Relaxed structures from a DFT study of these cases:
- an S vacancy with added F near the interface of h-BN on monolayer MoS2
- an S vacancy near the interface of h-BN on monolayer MoS2

They can include metastable forms and reference structures, such as a clean host or a free molecule. Learned potentials proposed many of the starting structures, and made any amorphous part.

A periodic cell (B126FMo26N126S51, charge -1), relaxed in r2SCAN+rVV10:
330
Lattice="11.4384 0 0 0 19.8119 0 0 0 16.3476" pbc="T T T"
S 7.238 2.096 1.424
S 8.146 18.774 1.432
S 1.986 0.531 1.526
S 10.377 1.301 1.505
S 4.192 2.84 1.494
S 1.106 3.59 1.537
S 9.541 4.326 1.545
S 6.415 5.126 1.514
S 3.329 5.885 1.528
S 5.534 8.161 1.546
S 6.848 13.479 1.543
S 3.761 14.249 1.548
S 9.053 15.772 1.524
S 5.957 16.519 1.514
S 2.88 17.3 1.535
S 11.273 18.111 1.544
S 5.077 19.585 1.492
S 0.251 6.634 1.553
S 8.629 7.38 1.558
S 2.446 8.923 1.554
S 10.81 9.679 1.559
S 7.734 10.433 1.556
S 4.647 11.2 1.554
S 1.563 11.972 1.558
S 9.928 12.727 1.553
S 0.687 15.038 1.554
Mo 8.552 0.784 2.876
Mo 5.527 1.565 3.027
Mo 7.731 3.818 3.042
Mo 9.48 17.58 3.05
Mo 6.413 18.314 3.035
Mo 0.241 0.09 3.106
Mo 2.457 2.32 3.066
Mo 10.828 3.017 3.107
Mo 4.654 4.602 3.066
Mo 1.583 5.37 3.094
Mo 9.948 6.099 3.116
Mo 6.853 6.881 3.095
Mo 3.775 7.649 3.099
Mo 0.692 8.407 3.112
Mo 9.053 9.163 3.112
Mo 5.97 9.931 3.107
Mo 2.887 10.698 3.11
Mo 11.245 11.461 3.112
Mo 8.169 12.219 3.105
Mo 5.087 12.982 3.104
Mo 2.003 13.757 3.108
Mo 10.363 14.517 3.098
Mo 7.289 15.273 3.08
Mo 4.208 16.037 3.091
Mo 1.128 16.826 3.107
Mo 3.339 19.083 3.069
S 2.033 0.547 4.625
F 10.822 1.419 4.558
S 7.358 2.015 4.559
S 4.229 2.818 4.615
S 1.149 3.578 4.634
S 9.48 4.271 4.644
S 6.422 5.079 4.619
S 3.349 5.861 4.644
S 9.044 15.815 4.627
S 5.985 16.565 4.629
S 2.899 17.326 4.647
S 11.209 18.122 4.64
S 8.206 18.915 4.561
S 5.117 19.602 4.595
S 0.265 6.62 4.666
S 8.613 7.372 4.659
S 5.534 8.147 4.656
S 2.456 8.914 4.662
S 10.809 9.679 4.667
S 7.731 10.438 4.662
S 4.651 11.204 4.662
S 1.566 11.975 4.665
S 9.923 12.741 4.66
S 6.852 13.503 4.651
S 3.771 14.265 4.656
S 0.679 15.043 4.655
B 4.824 0.143 7.924
N 8.637 0.144 7.916
B 2.372 0.616 7.922
N 6.186 0.615 7.926
N 3.735 1.087 7.92
B 11.36 1.088 7.92
N 1.283 1.56 7.933
B 8.91 1.559 7.942
B 6.46 2.03 7.949
N 10.271 2.031 7.947
B 4.008 2.502 7.931
N 2.917 3.446 7.943
N 3.734 7.691 7.948
B 10.543 16.653 7.933
B 8.091 17.125 7.922
N 9.454 17.596 7.904
N 7.002 18.068 7.925
B 0.738 18.541 7.929
N 2.1 19.011 7.937
B 9.726 19.013 7.902
B 7.276 19.484 7.915
N 11.088 19.484 7.911
N 7.821 2.502 7.982
B 1.555 2.974 7.952
N 5.37 2.974 7.956
B 10.543 3.445 7.997
N 0.466 3.917 7.997
B 8.093 3.916 8.019
B 5.643 4.388 7.976
N 9.454 4.388 8.049
B 3.19 4.86 7.952
N 7.004 4.859 8.023
B 0.737 5.331 8
N 4.552 5.332 7.96
N 2.099 5.804 7.968
B 9.725 5.802 8.047
B 7.275 6.274 8.02
N 11.087 6.275 8.033
B 4.824 6.746 7.961
N 8.636 6.746 8.046
B 2.372 7.218 7.959
N 6.186 7.218 7.988
B 11.359 7.689 8.002
N 1.282 8.162 7.975
B 8.908 8.16 8.011
B 6.458 8.633 7.982
N 10.27 8.633 8.002
B 4.007 9.106 7.968
N 7.819 9.105 7.991
B 1.556 9.578 7.981
N 5.369 9.578 7.978
B 10.543 10.048 7.983
N 2.918 10.05 7.989
N 0.467 10.521 7.991
B 8.091 10.521 7.98
B 5.64 10.994 8.004
N 9.453 10.992 7.975
B 3.19 11.466 8.03
N 7.002 11.465 7.995
B 0.74 11.937 8.011
N 4.551 11.937 8.045
B 9.726 12.408 7.976
B 7.274 12.881 7.999
N 11.089 12.879 7.998
N 8.636 13.351 7.976
N 6.184 13.824 8.035
B 11.361 14.295 7.996
N 1.284 14.766 8.04
B 8.908 14.767 7.958
B 6.457 15.239 8.003
N 10.271 15.237 7.957
B 4.006 15.71 8.047
N 7.818 15.709 7.957
B 1.556 16.181 8.007
N 5.367 16.181 8.017
N 2.917 16.653 8.025
N 0.467 17.124 7.954
B 5.64 17.596 7.962
B 3.189 18.068 7.968
N 4.551 18.539 7.952
N 2.101 12.408 8.052
B 4.823 13.353 8.059
B 2.373 13.824 8.063
N 3.734 14.295 8.085
N 4.822 0.14 11.223
B 8.635 0.14 11.217
N 2.371 0.611 11.225
B 6.184 0.612 11.22
B 3.733 1.083 11.225
N 11.358 1.083 11.219
B 1.282 1.555 11.224
N 8.907 1.555 11.216
N 6.456 2.026 11.221
B 10.269 2.026 11.221
N 4.005 2.498 11.229
B 7.818 2.498 11.223
N 1.554 2.97 11.231
B 5.367 2.97 11.23
B 2.915 3.441 11.235
N 10.541 3.442 11.23
B 0.465 3.913 11.236
N 8.09 3.913 11.233
N 5.639 4.385 11.241
B 9.452 4.385 11.238
N 3.188 4.857 11.247
B 7.001 4.856 11.243
N 0.737 5.329 11.25
B 7.818 15.707 11.247
N 1.554 16.178 11.249
B 5.367 16.178 11.246
B 2.916 16.65 11.245
N 10.541 16.65 11.241
B 0.465 17.122 11.239
N 8.09 17.121 11.234
N 5.639 17.593 11.234
B 9.452 17.593 11.231
N 3.188 18.065 11.234
B 7.001 18.065 11.228
N 0.737 18.536 11.229
B 4.55 18.537 11.23
B 2.099 19.008 11.229
N 9.724 19.008 11.221
N 7.273 19.48 11.219
B 11.086 19.48 11.221
B 4.55 5.328 11.25
B 2.099 5.8 11.255
N 9.724 5.8 11.252
N 7.273 6.272 11.257
B 11.086 6.272 11.257
N 4.822 6.744 11.262
B 8.635 6.743 11.261
N 2.371 7.215 11.267
B 6.184 7.215 11.265
B 3.733 7.687 11.269
N 11.359 7.687 11.269
B 1.282 8.159 11.272
N 8.907 8.159 11.272
N 6.456 8.63 11.274
B 10.269 8.63 11.274
N 4.005 9.102 11.276
B 7.818 9.102 11.275
N 1.554 9.574 11.278
B 5.367 9.574 11.276
B 2.916 10.046 11.277
N 10.541 10.046 11.278
B 0.465 10.518 11.278
N 8.09 10.517 11.277
N 5.639 10.989 11.277
B 9.452 10.989 11.277
N 3.188 11.461 11.277
B 7.001 11.461 11.275
N 0.737 11.932 11.276
B 4.55 11.933 11.275
B 2.099 12.405 11.274
N 9.724 12.404 11.273
N 7.273 12.876 11.27
B 11.086 12.876 11.271
N 4.822 13.348 11.268
B 8.635 13.348 11.266
N 2.371 13.819 11.267
B 6.184 13.82 11.264
B 3.733 14.291 11.263
N 11.358 14.291 11.262
B 1.282 14.763 11.259
N 8.907 14.763 11.256
N 6.456 15.235 11.252
B 10.269 15.235 11.253
N 4.005 15.706 11.252
N 7.815 2.494 14.438
B 10.537 3.437 14.448
B 8.087 3.908 14.439
N 9.448 4.381 14.427
N 3.729 14.286 14.449
B 4.819 0.135 14.519
N 8.632 0.136 14.502
B 2.367 0.607 14.528
N 6.181 0.607 14.504
N 3.729 1.078 14.53
B 11.354 1.08 14.5
N 1.278 1.551 14.509
B 8.904 1.551 14.464
B 6.454 2.022 14.484
N 10.266 2.023 14.453
B 4.002 2.493 14.527
B 1.549 2.966 14.507
N 5.364 2.965 14.499
N 2.912 3.437 14.528
N 0.46 3.909 14.473
B 5.637 4.379 14.505
B 3.184 4.851 14.545
N 6.998 4.851 14.465
B 0.732 5.323 14.506
N 4.547 5.323 14.545
N 2.094 5.795 14.548
B 9.72 5.794 14.468
B 7.27 6.265 14.501
N 11.081 6.267 14.495
N 8.631 6.738 14.489
N 6.181 7.209 14.549
B 11.354 7.681 14.545
B 8.903 8.152 14.54
B 3.185 11.457 14.528
B 0.735 11.928 14.545
N 4.546 11.929 14.51
N 2.096 12.4 14.504
B 7.269 12.872 14.544
N 11.084 12.871 14.55
B 4.818 13.344 14.482
B 2.368 13.815 14.477
N 6.18 13.815 14.497
B 11.356 14.286 14.532
N 1.279 14.757 14.487
B 6.452 15.23 14.5
N 10.266 15.229 14.55
B 4.001 15.701 14.459
N 7.813 15.701 14.535
B 1.551 16.172 14.495
N 5.362 16.173 14.47
N 2.912 16.644 14.469
B 10.538 16.645 14.547
N 0.462 17.116 14.527
B 8.086 17.117 14.538
B 5.635 17.588 14.497
B 3.184 18.059 14.501
N 6.996 18.06 14.515
B 0.733 18.532 14.53
N 4.546 18.531 14.501
N 2.095 19.003 14.522
B 9.721 19.004 14.531
B 7.27 19.475 14.511
N 11.083 19.476 14.525
B 4.819 6.737 14.567
B 2.367 7.209 14.578
N 3.729 7.682 14.594
N 1.277 8.153 14.576
B 6.453 8.624 14.569
N 10.265 8.624 14.555
B 4.002 9.097 14.585
N 7.814 9.096 14.566
B 1.551 9.569 14.578
N 5.364 9.569 14.577
N 2.913 10.042 14.57
B 10.538 10.04 14.578
N 0.462 10.513 14.571
B 8.086 10.512 14.578
B 5.635 10.985 14.552
N 9.448 10.984 14.584
N 6.997 11.457 14.56
B 9.721 12.4 14.573
N 8.631 13.343 14.562
B 8.903 14.759 14.554
N 9.448 17.588 14.552

A periodic cell (B126FMo26N126S51, charge +1), relaxed in r2SCAN+rVV10:
330
Lattice="11.4384 0 0 0 19.8119 0 0 0 16.3476" pbc="T T T"
S 1.542 0.301 1.511
S 9.911 1.086 1.489
S 6.826 1.824 1.508
S 3.747 2.601 1.522
S 0.656 3.385 1.511
S 9.056 4.14 1.511
S 5.957 4.892 1.524
S 2.876 5.659 1.533
S 11.24 6.429 1.54
S 8.163 7.186 1.538
S 5.083 7.946 1.539
S 2.005 8.714 1.543
S 10.364 9.477 1.545
S 7.284 10.234 1.544
S 4.205 10.996 1.545
S 1.125 11.763 1.546
S 9.484 12.524 1.543
S 6.403 13.283 1.543
S 3.321 14.045 1.545
S 0.244 14.812 1.541
S 8.602 15.576 1.532
S 5.516 16.334 1.539
S 2.436 17.089 1.54
S 10.817 17.863 1.514
S 7.698 18.634 1.512
S 4.624 19.371 1.533
Mo 8.161 0.584 3.046
Mo 10.349 2.853 3.045
Mo 11.223 19.639 3.048
Mo 5.071 1.336 3.084
Mo 1.967 2.091 3.064
Mo 7.291 3.605 3.062
Mo 4.194 4.377 3.08
Mo 1.114 5.143 3.092
Mo 9.48 5.905 3.094
Mo 6.403 6.667 3.088
Mo 3.322 7.433 3.094
Mo 0.244 8.203 3.1
Mo 8.603 8.961 3.099
Mo 5.524 9.723 3.099
Mo 2.446 10.49 3.101
Mo 10.803 11.255 3.101
Mo 7.724 12.015 3.099
Mo 4.644 12.776 3.101
Mo 1.562 13.543 3.101
Mo 9.922 14.31 3.094
Mo 6.843 15.071 3.094
Mo 3.759 15.828 3.1
Mo 0.675 16.596 3.097
Mo 9.043 17.377 3.069
Mo 5.956 18.116 3.093
Mo 2.864 18.871 3.094
F 9.909 1.089 4.288
S 1.51 0.332 4.627
S 6.862 1.834 4.62
S 3.734 2.6 4.628
S 0.642 3.342 4.623
S 9.047 4.092 4.624
S 5.967 4.872 4.628
S 2.882 5.646 4.643
S 8.157 7.175 4.649
S 5.085 7.936 4.649
S 8.607 15.599 4.64
S 10.787 17.9 4.63
S 7.738 18.654 4.627
S 4.628 19.383 4.647
S 11.239 6.418 4.651
S 2.009 8.707 4.655
S 10.362 9.475 4.656
S 7.283 10.233 4.654
S 4.207 10.994 4.657
S 1.125 11.762 4.657
S 9.483 12.53 4.653
S 6.407 13.289 4.654
S 3.321 14.047 4.658
S 0.237 14.817 4.654
S 5.524 16.34 4.653
S 2.433 17.097 4.655
N 8.771 0.205 7.894
B 2.508 0.677 7.931
N 6.321 0.676 7.936
B 0.057 1.149 7.899
N 3.87 1.148 7.939
N 1.419 1.621 7.918
B 9.044 1.621 7.904
B 6.593 2.092 7.929
N 10.407 2.093 7.899
B 4.142 2.564 7.942
N 7.955 2.564 7.925
N 5.504 3.036 7.929
B 5.777 4.452 7.948
N 5.504 9.64 7.941
B 10.678 16.714 7.943
N 0.602 17.186 7.931
N 9.588 17.658 7.93
B 0.875 18.601 7.917
N 2.237 19.073 7.933
B 9.861 19.073 7.901
B 7.41 19.544 7.941
N 11.223 19.545 7.883
B 4.959 0.204 7.961
B 1.691 3.037 7.962
N 3.052 3.508 7.961
B 10.679 3.508 7.969
N 0.602 3.979 7.997
B 8.228 3.979 7.964
N 9.59 4.45 7.998
B 3.324 4.924 7.982
N 7.139 4.922 7.963
B 0.874 5.395 8.036
N 4.686 5.394 7.956
N 2.235 5.866 8.021
B 9.862 5.866 8.036
B 7.412 6.338 7.982
B 4.959 6.81 7.959
N 8.773 6.808 8.021
B 2.507 7.281 8.01
N 6.322 7.28 7.954
B 0.057 7.752 8.049
N 3.869 7.753 7.967
N 1.418 8.224 8.027
B 9.045 8.224 8.012
B 6.594 8.696 7.956
N 10.406 8.695 8.03
B 4.142 9.168 7.958
N 7.956 9.167 7.972
B 1.691 9.639 7.995
N 3.052 10.111 7.967
B 10.678 10.11 7.998
N 0.601 10.582 7.986
B 8.227 10.583 7.974
B 5.777 11.056 7.969
N 9.589 11.054 7.976
B 3.326 11.527 7.981
N 7.138 11.527 7.975
B 0.875 11.998 7.976
N 4.688 11.999 7.99
N 2.237 12.47 7.984
B 9.861 12.47 7.976
B 7.41 12.942 8.008
N 11.223 12.941 7.965
B 4.96 13.414 8.033
N 8.772 13.414 7.994
B 2.51 13.885 8.007
N 6.321 13.886 8.046
B 0.058 14.356 7.97
N 3.871 14.357 8.045
N 1.42 14.828 7.984
B 9.043 14.829 7.997
N 10.406 15.3 7.964
N 7.954 15.772 8.024
B 1.692 16.242 7.981
N 3.054 16.714 8.017
B 8.226 17.186 7.986
B 5.776 17.657 8.028
B 3.326 18.129 7.989
N 7.137 18.13 7.988
N 4.687 18.601 8.002
N 11.223 6.337 8.063
B 6.593 15.3 8.055
B 4.143 15.771 8.053
N 5.504 16.244 8.068
N 4.96 0.203 11.239
B 8.773 0.203 11.231
N 2.509 0.674 11.236
B 6.322 0.675 11.236
N 0.058 1.146 11.229
B 3.871 1.146 11.237
B 1.42 1.618 11.233
N 9.045 1.618 11.228
N 6.594 2.09 11.234
B 10.407 2.09 11.23
N 4.143 2.561 11.239
B 7.956 2.562 11.233
N 1.692 3.033 11.236
B 5.505 3.033 11.239
B 3.054 3.505 11.241
N 10.679 3.505 11.234
B 0.603 3.977 11.239
N 8.228 3.976 11.238
N 5.777 4.448 11.245
B 9.59 4.448 11.24
N 3.326 4.92 11.248
B 7.139 4.92 11.246
N 0.875 5.391 11.248
N 10.679 16.713 11.25
B 0.602 17.184 11.248
N 8.228 17.184 11.247
N 5.777 17.656 11.248
B 9.59 17.656 11.243
N 3.326 18.128 11.247
B 7.139 18.128 11.243
N 0.875 18.599 11.24
B 4.688 18.599 11.244
B 2.237 19.071 11.241
N 9.862 19.071 11.234
N 7.411 19.543 11.235
B 11.224 19.543 11.233
B 4.688 5.392 11.251
B 2.237 5.863 11.253
N 9.862 5.863 11.25
N 7.411 6.335 11.255
B 11.224 6.335 11.254
N 4.96 6.807 11.26
B 8.773 6.807 11.257
N 2.509 7.278 11.262
B 6.322 7.279 11.262
N 0.058 7.75 11.263
B 3.871 7.75 11.264
B 1.419 8.222 11.266
N 9.045 8.222 11.265
N 6.594 8.693 11.268
B 10.407 8.694 11.267
N 4.143 9.165 11.27
B 7.956 9.165 11.269
N 1.692 9.637 11.271
B 5.505 9.637 11.271
B 3.053 10.109 11.272
N 10.679 10.109 11.272
B 0.602 10.58 11.272
N 8.228 10.58 11.273
N 5.777 11.052 11.274
B 9.59 11.052 11.272
N 3.326 11.524 11.274
B 7.139 11.524 11.273
N 0.875 11.995 11.273
B 4.688 11.995 11.273
B 2.236 12.467 11.272
N 9.862 12.467 11.271
N 7.411 12.939 11.271
B 11.224 12.939 11.27
N 4.96 13.41 11.27
B 8.773 13.41 11.268
N 2.509 13.882 11.269
B 6.322 13.882 11.268
N 0.058 14.354 11.265
B 3.871 14.354 11.267
B 1.419 14.826 11.263
N 9.045 14.826 11.262
N 6.594 15.297 11.261
B 10.407 15.297 11.259
N 4.143 15.769 11.26
B 7.956 15.769 11.257
N 1.692 16.241 11.256
B 5.505 16.241 11.257
B 3.054 16.712 11.254
N 11.225 6.332 14.449
B 4.96 0.198 14.518
N 8.773 0.2 14.546
B 2.51 0.671 14.542
N 6.322 0.67 14.528
B 0.059 1.144 14.544
N 3.872 1.143 14.541
N 1.421 1.616 14.542
B 9.046 1.615 14.531
B 6.595 2.086 14.537
N 10.408 2.088 14.524
B 4.143 2.559 14.54
N 7.957 2.558 14.531
B 1.693 3.031 14.507
N 3.054 3.502 14.523
B 10.681 3.503 14.481
N 0.604 3.974 14.47
B 8.23 3.974 14.508
B 5.778 4.446 14.545
N 9.592 4.445 14.471
B 3.326 4.918 14.517
N 7.141 4.917 14.532
B 0.876 5.39 14.46
N 4.688 5.389 14.549
N 2.237 5.861 14.488
B 9.864 5.861 14.464
B 7.413 6.332 14.533
N 8.775 6.803 14.499
B 2.509 7.276 14.517
B 0.059 7.747 14.483
N 1.42 8.219 14.51
B 9.047 8.218 14.523
N 10.408 8.69 14.511
B 1.692 9.633 14.55
B 10.68 10.105 14.548
B 7.412 12.937 14.535
B 4.962 13.408 14.511
N 8.773 13.409 14.546
B 2.511 13.879 14.533
N 6.323 13.88 14.494
N 3.873 14.351 14.495
N 1.422 14.823 14.546
B 9.045 14.823 14.528
B 6.595 15.294 14.47
B 4.145 15.765 14.474
N 7.956 15.767 14.49
B 1.694 16.237 14.533
N 5.506 16.238 14.451
N 3.055 16.709 14.498
B 8.228 17.18 14.504
B 5.777 17.651 14.47
N 9.59 17.653 14.549
B 3.328 18.123 14.508
N 7.139 18.124 14.49
N 4.689 18.595 14.492
N 2.238 19.067 14.546
B 7.411 19.539 14.518
N 5.506 3.03 14.552
B 4.961 6.804 14.563
N 6.323 7.275 14.574
N 3.871 7.747 14.565
B 6.596 8.69 14.583
B 4.144 9.162 14.584
N 7.958 9.161 14.571
N 5.506 9.634 14.603
N 3.054 10.106 14.58
N 0.603 10.577 14.562
B 8.229 10.577 14.572
B 5.778 11.05 14.578
N 9.591 11.049 14.572
B 3.328 11.521 14.568
N 7.14 11.522 14.572
B 0.876 11.992 14.571
N 4.689 11.994 14.559
N 2.239 12.465 14.564
B 9.863 12.464 14.568
N 11.225 12.936 14.578
B 0.059 14.351 14.562
N 10.408 15.295 14.556
B 10.68 16.709 14.555
N 0.604 17.181 14.563
B 0.876 18.596 14.56
B 9.863 19.068 14.555
N 11.225 19.54 14.574

A periodic cell (B126FMo26N126S51, charge +1), relaxed in r2SCAN+rVV10:
330
Lattice="11.4384 0 0 0 19.8119 0 0 0 16.3476" pbc="T T T"
S 1.09 0.652 1.507
S 9.456 1.44 1.484
S 6.372 2.174 1.504
S 3.293 2.953 1.518
S 0.2 3.741 1.507
S 8.604 4.494 1.507
S 5.507 5.244 1.52
S 2.421 6.014 1.53
S 10.784 6.783 1.536
S 7.712 7.537 1.534
S 4.631 8.299 1.536
S 1.55 9.066 1.54
S 9.91 9.826 1.541
S 6.831 10.586 1.54
S 3.751 11.35 1.542
S 0.672 12.113 1.543
S 9.031 12.875 1.539
S 5.947 13.639 1.539
S 2.869 14.399 1.542
S 11.233 15.164 1.538
S 8.148 15.93 1.528
S 5.061 16.688 1.535
S 1.986 17.44 1.536
S 10.366 18.215 1.51
S 7.242 18.986 1.508
S 4.17 19.72 1.529
Mo 10.77 0.18 3.043
Mo 7.706 0.936 3.041
Mo 9.895 3.207 3.041
Mo 4.616 1.685 3.08
Mo 1.513 2.444 3.06
Mo 6.838 3.956 3.058
Mo 3.741 4.73 3.076
Mo 0.658 5.498 3.088
Mo 9.027 6.258 3.09
Mo 5.952 7.019 3.085
Mo 2.869 7.786 3.091
Mo 11.228 8.554 3.096
Mo 8.15 9.312 3.095
Mo 5.072 10.075 3.095
Mo 1.992 10.842 3.098
Mo 10.349 11.605 3.097
Mo 7.27 12.368 3.095
Mo 4.19 13.131 3.098
Mo 1.11 13.895 3.098
Mo 9.47 14.663 3.091
Mo 6.388 15.426 3.09
Mo 3.306 16.18 3.097
Mo 0.225 16.947 3.094
Mo 8.589 17.73 3.065
Mo 5.501 18.468 3.09
Mo 2.411 19.221 3.091
F 9.456 1.442 4.283
S 1.056 0.684 4.622
S 6.408 2.184 4.616
S 3.279 2.951 4.625
S 0.186 3.698 4.619
S 8.594 4.445 4.62
S 5.517 5.223 4.625
S 2.427 6 4.639
S 10.783 6.772 4.648
S 7.707 7.527 4.645
S 4.634 8.289 4.645
S 9.029 12.882 4.65
S 5.951 13.644 4.65
S 8.153 15.954 4.635
S 5.069 16.693 4.649
S 10.335 18.253 4.625
S 7.283 19.006 4.622
S 4.173 19.731 4.644
S 1.553 9.06 4.651
S 9.908 9.824 4.653
S 6.831 10.585 4.651
S 3.753 11.348 4.652
S 0.672 12.113 4.654
S 2.869 14.401 4.654
S 11.226 15.169 4.651
S 1.983 17.448 4.652
B 5.104 0.097 7.938
N 8.917 0.096 7.9
B 2.653 0.569 7.944
N 6.466 0.568 7.92
B 0.203 1.04 7.925
B 9.189 1.512 7.896
B 6.738 1.984 7.925
N 10.552 1.984 7.904
N 8.1 2.456 7.899
B 8.372 3.871 7.924
N 9.735 4.342 7.941
N 7.282 4.814 7.935
B 7.555 6.23 7.939
N 8.917 6.701 7.934
N 6.465 7.173 7.949
B 9.19 8.117 7.943
B 6.738 8.588 7.949
N 8.1 9.06 7.938
N 3.198 16.606 7.939
N 0.746 17.078 7.943
B 3.47 18.021 7.931
B 1.019 18.493 7.926
N 4.832 18.493 7.936
N 2.381 18.965 7.915
B 10.006 18.964 7.93
B 7.555 19.436 7.929
N 11.368 19.437 7.916
N 4.015 1.041 7.952
N 1.564 1.513 7.954
B 4.286 2.457 7.983
B 1.837 2.928 8.001
N 5.648 2.928 7.958
N 3.198 3.399 8.024
B 10.825 3.399 7.952
N 0.747 3.87 8.005
B 5.92 4.343 7.97
B 3.469 4.814 8.038
B 1.019 5.286 8.029
N 4.831 5.286 8.01
B 10.007 5.758 7.962
N 11.368 6.228 8.001
B 5.103 6.701 7.992
B 2.652 7.172 8.028
B 0.202 7.644 7.992
N 4.014 7.644 8.005
N 1.563 8.115 8.006
N 10.552 8.587 7.958
B 4.287 9.059 7.98
B 1.836 9.531 7.982
N 5.648 9.531 7.961
N 3.197 10.002 7.971
B 10.823 10.004 7.971
N 0.746 10.475 7.969
B 8.372 10.476 7.977
B 5.922 10.947 7.985
N 9.734 10.947 7.986
B 3.47 11.418 7.973
N 7.284 11.419 8.004
B 1.018 11.89 7.978
N 4.833 11.89 7.988
N 2.381 12.361 7.966
B 10.006 12.363 8.02
B 7.556 12.834 8.044
N 11.367 12.834 8.004
B 5.106 13.305 8.012
B 2.653 13.776 7.974
N 6.467 13.777 8.05
B 0.201 14.248 8.004
N 4.016 14.248 7.987
N 1.563 14.72 7.97
B 6.739 15.191 8.045
N 10.55 15.192 8.027
B 4.288 15.662 7.981
B 1.836 16.134 7.952
N 5.649 16.134 8.006
B 10.822 16.605 7.986
B 8.372 17.077 8.005
B 5.921 17.548 7.974
N 9.733 17.549 7.974
N 7.283 18.021 7.969
N 2.38 5.757 8.053
N 8.917 13.306 8.058
B 9.189 14.72 8.055
N 8.1 15.663 8.055
N 5.104 0.096 11.238
B 8.916 0.096 11.231
N 2.652 0.568 11.237
B 6.465 0.568 11.234
N 0.201 1.04 11.231
B 4.014 1.04 11.237
B 1.563 1.511 11.234
N 9.188 1.511 11.226
N 6.738 1.983 11.231
B 10.55 1.983 11.229
N 4.287 2.454 11.237
B 8.099 2.455 11.23
N 1.835 2.926 11.236
B 5.648 2.927 11.236
B 3.197 3.398 11.239
N 10.822 3.398 11.232
B 0.746 3.87 11.237
N 8.371 3.87 11.234
N 5.92 4.342 11.24
B 9.733 4.342 11.236
N 3.469 4.813 11.245
B 7.282 4.814 11.241
N 1.018 5.285 11.245
B 4.831 5.285 11.246
B 2.38 5.757 11.249
N 10.005 5.757 11.245
N 7.554 6.228 11.249
B 11.367 6.229 11.249
B 0.746 17.078 11.25
N 8.371 17.078 11.247
N 5.92 17.55 11.247
B 9.733 17.549 11.244
N 3.469 18.021 11.248
B 7.282 18.021 11.243
N 1.018 18.493 11.242
B 4.831 18.493 11.244
B 2.38 18.965 11.242
N 10.006 18.965 11.235
N 7.555 19.436 11.234
B 11.367 19.436 11.235
N 5.103 6.7 11.254
B 8.916 6.7 11.251
N 2.652 7.172 11.257
B 6.465 7.172 11.255
N 0.201 7.644 11.258
B 4.014 7.644 11.259
B 1.563 8.115 11.261
N 9.188 8.115 11.259
N 6.737 8.587 11.262
B 10.55 8.587 11.262
N 4.286 9.059 11.264
B 8.099 9.059 11.263
N 1.835 9.53 11.266
B 5.648 9.531 11.265
B 3.197 10.002 11.267
N 10.822 10.002 11.267
B 0.746 10.474 11.268
N 8.371 10.474 11.267
N 5.92 10.945 11.268
B 9.733 10.945 11.268
N 3.469 11.417 11.269
B 7.282 11.417 11.268
N 1.018 11.889 11.269
B 4.831 11.889 11.268
B 2.38 12.361 11.269
N 10.006 12.36 11.268
N 7.554 12.832 11.267
B 11.367 12.832 11.267
N 5.103 13.304 11.267
B 8.916 13.304 11.265
N 2.652 13.776 11.267
B 6.465 13.775 11.265
N 0.201 14.247 11.264
B 4.014 14.247 11.265
B 1.563 14.719 11.263
N 9.189 14.719 11.26
N 6.737 15.191 11.259
B 10.55 15.191 11.259
N 4.286 15.663 11.259
B 8.099 15.662 11.256
N 1.835 16.134 11.257
B 5.648 16.134 11.255
B 3.197 16.606 11.255
N 10.823 16.606 11.251
N 2.381 5.756 14.45
B 5.104 0.096 14.542
N 8.916 0.095 14.536
B 2.653 0.568 14.536
N 6.466 0.567 14.541
B 0.203 1.039 14.524
N 4.015 1.04 14.529
N 1.564 1.512 14.51
B 9.19 1.51 14.532
B 6.737 1.983 14.53
N 10.552 1.982 14.52
B 4.286 2.455 14.493
N 8.1 2.454 14.541
B 1.837 2.927 14.468
N 5.648 2.927 14.51
N 3.198 3.398 14.455
B 10.825 3.398 14.497
N 0.747 3.869 14.462
B 8.373 3.87 14.535
B 5.92 4.342 14.508
N 9.735 4.34 14.524
B 3.47 4.814 14.453
N 7.282 4.813 14.544
B 1.02 5.285 14.463
N 4.831 5.285 14.483
B 10.008 5.756 14.531
N 11.369 6.227 14.504
B 5.103 6.7 14.518
B 2.653 7.171 14.491
B 0.203 7.642 14.53
N 4.014 7.642 14.517
N 1.564 8.114 14.522
N 7.284 11.418 14.534
B 10.006 12.361 14.517
B 7.556 12.832 14.491
N 11.368 12.833 14.535
B 5.106 13.303 14.524
N 8.917 13.304 14.475
N 6.467 13.775 14.482
B 0.201 14.247 14.528
N 4.016 14.246 14.547
B 9.189 14.718 14.467
B 6.739 15.189 14.474
N 10.55 15.191 14.495
B 4.288 15.661 14.543
N 8.1 15.662 14.455
N 5.65 16.133 14.509
B 10.822 16.604 14.517
B 8.372 17.075 14.484
B 5.921 17.547 14.522
N 9.733 17.548 14.508
N 7.283 18.019 14.509
B 10.006 18.963 14.529
B 7.555 19.434 14.527
N 11.368 19.436 14.55
B 7.555 6.228 14.56
N 8.918 6.699 14.574
N 6.465 7.171 14.565
B 9.19 8.115 14.579
B 6.738 8.587 14.577
N 10.552 8.586 14.571
B 4.287 9.057 14.552
N 8.1 9.059 14.591
B 1.836 9.529 14.554
N 5.649 9.53 14.572
N 3.198 10.001 14.566
B 10.823 10.002 14.565
N 0.747 10.473 14.57
B 8.373 10.474 14.558
B 5.922 10.946 14.552
N 9.734 10.946 14.552
B 3.471 11.417 14.567
B 1.019 11.889 14.562
N 4.833 11.889 14.552
N 2.381 12.36 14.574
B 2.654 13.775 14.562
N 1.563 14.719 14.561
B 1.836 16.133 14.567
N 3.198 16.605 14.577
N 0.745 17.077 14.562
B 3.47 18.02 14.571
B 1.019 18.492 14.562
N 4.832 18.492 14.558
N 2.381 18.965 14.576
